DFT results

fluorine interstitial in low-density a-InGaZnO4 with a density of 5.53 g cm⁻³ (site in which it sits as a fluoride ion with charge -1, bond lengths to Ga, Zn, In of 2.03, 2.27, 2.58 Å from F, Fermi level at E_CBM, μ_F = ½E_tot(F2)) was studied in HSE06 (relaxed in HSE06) (remark: a learned potential made the glass; not checked against measurements; one site in one model; includes a lasting rearrangement of the glass), where its E^f (q = -1) equals -3.02 eV. Within r2SCAN+rVV10//rev-vdW-DF2, SiH3SiHSiH3 adsorbed on Ni/Si-terminated NiSi(111) precovered with 0.6 iPr-dad per nm² (1.54 nm² cell, iPr-dad: 1,4-diisopropyl-1,4-diazabutadiene) (remark: the same calculation in rev-vdW-DF2 missed its lab check on clean surfaces) is found to have a formation energy with SiH4(g) and H2(g) as reference states of -1.26 eV. Mo(PF3)2/MoSi2(110) (tetragonal phase, Mo/Si-terminated) was studied in RPBE//rev-vdW-DF2 (remark: the same calculation in rev-vdW-DF2 missed its lab check; a ligand is bound by another atom than usual), where its ΔE_form (ref. Mo(s), HF(g), PH3(g), H2(g)) equals -2.32 eV. a C vacancy near the SiO2/4H-SiC(1-100) interface (5.6 Å into the 4H-SiC from interface 2, at a site bonded to 4 Si, Fermi level at the VBM of 4H-SiC, against graphite) was studied in r2SCAN (remark: one site in one model; not checked against measurements), where its defect formation energy E_f for q = +2 equals 2.40 eV, its defect formation energy E_f for q = +1 equals 3.53 eV, its defect formation energy E_f for q = 0 equals 4.93 eV, its defect formation energy E_f for q = -1 equals 7.14 eV and its defect formation energy E_f for q = -2 equals 9.50 eV. Within HSE06, an O vacancy in amorphous Sn-Zn oxide (Sn:Zn = 1:2) (mean over 5 sites with 2 Sn + 2 Zn around the O site, Fermi level at the conduction band minimum, against ½O2) (remark: a learned potential made the glass; not checked against measurements; some of its traps are shallow in r2SCAN, and may ionise in a larger cell) is found to have an E^f (q = 0) of 3.24 eV. Within HISS, near-interface O interstitial in the m-HfO2(001)/a-SiO2 stack (6.3 Å into the monoclinic HfO2 from interface 1, bonded to 3 Hf + 1 O at charge +2, bonded to 3 Hf at charge -2, Fermi level at the VBM of monoclinic HfO2, against O2 molecules) (remark: one site in one model; not checked against measurements) is found to have a defect formation energy E_f for q = +2 of -2.15 eV, a defect formation energy E_f for q = 0 of 1.83 eV and a defect formation energy E_f for q = -1 of 5.04 eV. Si/Ti-terminated Ti5Si3(0001) with adsorbed SiH3SiH2 was studied in r2SCAN+rVV10//rev-vdW-DF2 (remark: the same calculation in rev-vdW-DF2 missed its lab check; run without spin, with rev-vdW-DF2's change with spin added; the program warned about an electronic state), where its formation energy with SiH4(g) and H2(g) as reference states equals -2.59 eV. O interstitial near the amorphous Al2O3/amorphous InGaZnO4 interface (4.4 Å from interface 1 in a-InGaZnO4, bonded to 2 O for q = +2 and to 2 Ga + 1 Zn for q = -2, E_F at the VBM of a-InGaZnO4, relative to O2 molecules) was studied in HSE06 (remark: one site in one model; includes a wider rearrangement of the stack; its depth differs with its charge; not checked against measurements), where its defect formation energy E_f for q = +2 equals -1.16 eV. O interstitial near the amorphous SiO2/amorphous InGaZnO4 interface (3.7 Å from interface 1 in a-InGaZnO4, bonded to 1 O for q = +2 and to 2 Ga + 1 In for q = -2, E_F at the VBM of a-InGaZnO4, relative to O2 molecules) was studied in HSE06 (remark: one site in one model; includes a wider rearrangement of the stack; its depth differs with its charge; not checked against measurements), where its defect formation energy E_f for q = +1 equals 0.04 eV. SiHI2 adsorbed on Si-terminated Mo3Si(110) precovered with 5.9 O per nm² (1.35 nm² cell) was studied in optB88-vdW//rev-vdW-DF2 (remark: the same calculation in rev-vdW-DF2 missed its lab check on clean surfaces; the layer rearranges into a higher form than its reference, and a lower one may exist), where its E_f [HI(g)/SiH4(g)/H2(g) reference] equals -3.02 eV. adsorbed CCHC on Rh(111) with preadsorbed N at 6.0 atoms/nm² (1.01 nm² of surface per periodic cell) was studied in RPBE//rev-vdW-DF2 (remark: the same calculation in rev-vdW-DF2 missed its lab check on clean surfaces; the layer has a lower arrangement that the search missed), where its formation energy with CH4(g) and H2(g) as reference states equals 5.86 eV and its change in adsorption energy relative to the clean surface (positive = weaker binding) equals 0.97 eV. chlorine interstitial (Cl_i) in amorphous Ga-Zn oxide with Ga:Zn = 2:1 (site mean, E_F set to the CBM, μ = ½E(Cl2)) was studied in DD-PBE0 (remark: a learned potential made the glass; not checked against measurements), where its E^f (q = -1) equals -1.95 eV. Co/Si-terminated CoSi2(110) with adsorbed CH3C(CH)O was studied in rev-vdW-DF2 (remark: this method missed its lab check), where its E_f [CH4(g)/H2O(g)/H2(g) reference] equals 2.07 eV. interstitial O near the interface of orthorhombic Hf0.5Zr0.5O2(100) on amorphous Al2O3 (4.4 Å into the amorphous Al2O3 from interface 1, bonded to 3 Al at charge 0, bonded to 3 Al at charge -2, Fermi level at the VBM of orthorhombic Hf0.5Zr0.5O2, against O2 molecules) was studied in r2SCAN (remark: one site in one model; a charge may be bound only by the small cell; its depth differs with its charge; not checked against measurements), where its defect formation energy E_f for q = -1 equals 2.58 eV. an O vacancy in the near-interface region of SiO2 on strained Si0.5Ge0.5(001) (matched to Si) (5.6 Å deep in amorphous SiO2 from interface 1, site coordinated to 2 Si, E_F = 0 measured from the Si0.5Ge0.5 VBM, molecular O2 reference) was studied in r2SCAN (remark: one site in one model; not checked against measurements), where its defect formation energy E_f for q = 0 equals 5.96 eV. chlorine interstitial (Cl_i) in amorphous In-Zn oxide with In:Zn = 2:1 (site mean, E_F set to the CBM, μ = ½E(Cl2)) was studied in HSE06 (remark: a learned potential made the glass; not checked against measurements), where its E^f (q = -1) equals -0.47 eV. oxygen vacancy in amorphous indium–silicon oxide (In:Si atomic ratio 14:1) (4-site average, 3 In around the O site, Fermi level at the CBM, chemical potential from ½O2) was studied in HSE06 (remark: a learned potential made the glass; not checked against measurements), where its E^f (q = +2) equals 2.14 eV. Within r2SCAN, O on N's site near the interface of SiO2 on Si3N4 (0.4 Å into the amorphous Si3N4 from interface 2, at a site bonded to 3 Si, Fermi level at the VBM of amorphous Si3N4, against O2 molecules and N2 molecules) (remark: one site in one model; not checked against measurements) is found to have a defect formation energy E_f for q = +1 of -3.12 eV. Within HSE06, interstitial O near the interface of amorphous Al2O3 on amorphous SiO2 (0.9 Å into the amorphous Al2O3 from interface 2, bonded to 4 Al at charge +2, bonded to 4 Al at charge -2, Fermi level at the VBM of amorphous Al2O3, against O2 molecules) (remark: one site in one model; the defect moves or rebonds away from this site; an unsure charge correction; not checked against measurements) is found to have a defect formation energy E_f for q = +2 of 0.28 eV. CH3N(CH)CH2CH2N(CH3)CH3 on the Al-terminated (10-11) surface of Ni2Al3 was studied in r2SCAN+rVV10//rev-vdW-DF2 (remark: the same calculation in rev-vdW-DF2 missed its lab check), where its E_f [CH4(g)/NH3(g)/H2(g) reference] equals 5.26 eV. adsorbed cyclo[CCCH2CHCHCHCHCH2] on θ-phase CuAl2(101) with Al/Cu termination was studied in rev-vdW-DF2 (remark: this method missed its lab check), where its formation energy with CH4(g) and H2(g) as reference states equals 9.20 eV. HCO on EtCp-precovered Ir(211) (1.6 EtCp/nm²) (1.82 nm² of surface per periodic cell) was studied in rev-vdW-DF2 (remark: this method missed its lab check on clean surfaces), where its E_f [CH4(g)/H2O(g)/H2(g) reference] equals 0.65 eV. Within RPBE//rev-vdW-DF2, CHCHCCHCHCC on the Al-terminated (100) surface of NiAl (remark: the same calculation in rev-vdW-DF2 missed its lab check) is found to have a formation energy with CH4(g) and H2(g) as reference states of 9.15 eV. oxygen vacancy in amorphous indium–tin oxide (In:Sn atomic ratio 9:1) (site mean, E_F set to the CBM, μ = ½E(O2)) was studied in DD-PBE0 (remark: a learned potential made the glass; not checked against measurements; some of its traps are shallow in r2SCAN, and may ionise in a larger cell; at some sites another trap is over 1 eV lower), where its E^f (q = 0) equals 3.60 eV.